Within r2SCAN+rVV10, the (110) cubic Cs2Mg8Te9 surface in Pm-3m is found to have a surface energy of 0.43 J/m².
The (103) surface of Ba3Au4Al4 in Immm was studied in r2SCAN, where its surface energy equals 0.70 J/m².
The (0001) surface of MgHfTeO6 in P312 was studied in r2SCAN, where its surface energy equals 1.55 J/m².
Within r2SCAN+rVV10, the (116) surface of Pd3SeS2 in P42/mmc is found to have a surface energy of 0.96 J/m².